DFT results

[GGA-PBEsol] C15 HfCo2 (space group Fd-3m), Fe substituting for Co, 1 in 16: energy of substitution = 0.1 eV
[r²SCAN] hexagonal YGaO3 (space group P6_3cm, no. 185), iron atom occupying a gallium lattice site, substitution level 1/6: energy of substitution = 1.1 eV
[PET-OMAD-S (machine-learned potential)] orthorhombic Al4 Au3 Sn1 Y2 (space group C222, no. 21), gallium atom occupying an aluminum lattice site (site 1 of 3), substitution level 1/12: energy of substitution = 0.3 eV
[r2SCAN+SOC] hexagonal Au1 C2 Ti4 Zn1 (space group P-6m2, no. 187), silicon atom occupying a carbon lattice site, substitution level 1/8 (remark: doubtful: it includes the strain energy of another functional's geometry): energy of substitution = 3.6 eV
[mBEEF] In7GaP4As4 (space group Pmm2), S substituting for As (next to 4 In), 1 in 8 (remark: doubtful: it includes the strain energy of another functional's geometry): energy of substitution = 0.0 eV
[GGA-PBEsol] HfCoSi (space group Pnma), Ag substituting for Hf, 1 in 8: energy of substitution = 2.6 eV
[HSE] WPt2 (space group Immm), Ir substituting for Pt, 1 in 18: energy of substitution = 0.1 eV
[GGA-PBEsol] trigonal Al3 Pt2 (space group P-3m1, no. 164), scandium atom occupying a platinum lattice site, substitution level 1/18: energy of substitution = 3.7 eV
[PBEsol+D4] Li2UN2 (space group P-3m1), C substituting for N, 1 in 18 (remark: doubtful: it includes the strain energy of another functional's geometry): energy of substitution = 2.5 eV
[LDA] trigonal In3 La9 N2 (space group P-3m1, no. 164), sulfur atom occupying a nitrogen lattice site, substitution level 1/4 (remark: doubtful: it includes the strain energy of another functional's geometry): energy of substitution = 0.2 eV
[r²SCAN] tetragonal B2 Ta3 (space group P4/mbm, no. 127), silver atom occupying a tantalum lattice site (6-fold site), substitution level 1/24: energy of substitution = 4.7 eV
[AM05] orthorhombic Au3 Pt1 (space group Pmm2, no. 25), palladium atom occupying a gold lattice site (site 1 of 3), substitution level 1/24 (remark: doubtful: it includes the strain energy of another functional's geometry): energy of substitution = -0.2 eV
[HSE] tetragonal Ca1 In5 Pt1 (space group P4/mmm, no. 123), cobalt atom occupying a platinum lattice site, substitution level 1/4: energy of substitution = 2.5 eV
[GGA-PBEsol] rhombohedral Cu1 Mg3 Y2 (space group R-3m, no. 166), scandium atom occupying an yttrium lattice site, substitution level 1/8: energy of substitution = 0.2 eV
[PET-OMAD-S (machine-learned potential)] orthorhombic Al4 As2 P1 Sb1 (space group Amm2, no. 38), nitrogen atom occupying an arsenic lattice site, substitution level 1/12: energy of substitution = -0.4 eV
[GGA-PBEsol] monoclinic Al3 Cu8 Ni1 (space group C2, no. 5), gold atom occupying a copper lattice site (site 5 of 5), substitution level 1/32: energy of substitution = -0.1 eV
[GGA-PBEsol] delta-Al3Ni2, ruthenium atom occupying a nickel lattice site, substitution level 1/12: energy of substitution = 0.6 eV
[GGA-PBEsol] tetragonal Cd1 Hg1 S4 Zn2 (space group P-42m, no. 111), silver atom occupying a zinc lattice site, substitution level 1/8: energy of substitution = 2.1 eV
[HSE] tetragonal Cr1 Mo3 (space group P4/mmm, no. 123), tungsten atom occupying a molybdenum lattice site (14-fold site), substitution level 1/24: energy of substitution = -0.1 eV
[r2SCAN+SOC] hexagonal ordered Mg2.5Zn0.5Ga (space group P6_3/mmc, no. 194), gold atom occupying a magnesium lattice site (4-fold site), substitution level 1/30 (remark: doubtful: it includes the strain energy of another functional's geometry): energy of substitution = -0.8 eV
[HSE] cubic Ca1 Pt1 Si1 (space group P2_13, no. 198), gallium atom occupying a silicon lattice site, substitution level 1/16 (remark: doubtful): energy of substitution = 0.4 eV
[SevenNet-l3i5 (machine-learned potential)] YSc2In3N6 (space group Pmmm), P substituting for N (next to 2 In and 4 Sc), 1 in 12: energy of substitution = 1.5 eV
[SevenNet-0 (machine-learned potential)] rhombohedral Ag3 Al3 Cu2 (space group R3m, no. 160), gallium atom occupying an aluminum lattice site (next to 9 Al and 3 Cu), substitution level 1/12: energy of substitution = 0.3 eV
[WC] tetragonal Au1 C1 Mn1 Y2 (space group P4/mmm, no. 123), oxygen atom occupying a carbon lattice site, substitution level 1/6 (remark: doubtful: it includes the strain energy of another functional's geometry): energy of substitution = -4.8 eV
[rVV10] monoclinic As3 Sb1 Te6 (space group P2_1/m, no. 11), sulfur atom occupying an antimony lattice site, substitution level 1/4: energy of substitution = 1.0 eV
[GGA-PBEsol] Cs2PdI2Br4 (space group I4/mmm), Te substituting for Br, 1 in 16 (remark: doubtful): energy of substitution = 1.4 eV
[mBEEF] tetragonal Ru3 Sc1 Ti2 (space group P4/mmm, no. 123), gold atom occupying a ruthenium lattice site (next to 6 Ru and 8 Ti), substitution level 1/12 (remark: doubtful: it includes the strain energy of another functional's geometry): energy of substitution = 0.5 eV
[HSE] rhombohedral Sb, substitutional aluminum atom, substitution level 1/32: energy of substitution = 0.2 eV
[r2SCAN+rVV10] zinc-blende GaN (space group F-43m, no. 216), manganese atom occupying a gallium lattice site, substitution level 1/16: energy of substitution = 1.5 eV
[r2SCAN+rVV10] Ta4NbC4 (space group I4/m), S substituting for C, 1 in 16: energy of substitution = 1.5 eV
[MACE-MPA-0 (machine-learned potential)] tetragonal Al1 As2 B1 (space group P-4m2, no. 115), selenium atom occupying an arsenic lattice site (next to 2 Al and 2 B), substitution level 1/16: energy of substitution = -0.2 eV
[optB88-vdW] In4Al3As6Sb (space group Cm), Sn substituting for In (site 1 of 4), 1 in 12 (remark: doubtful: it includes the strain energy of another functional's geometry): energy of substitution = 0.9 eV